Calculated properties

| compound | space group | case | theory | result |
|---|---|---|---|---|
| MgAg3Zn3 | P63/m | (0001) surface, 9.0 Å film | r²SCAN | work function 4.48 eV |
| ordered Sn0.3Ge0.3Si0.4 | Cm | - | r²SCAN | cell parameter a 13.69 Å; unit cell dimension b 4.125 Å; unit-cell edge length c 10.11 Å |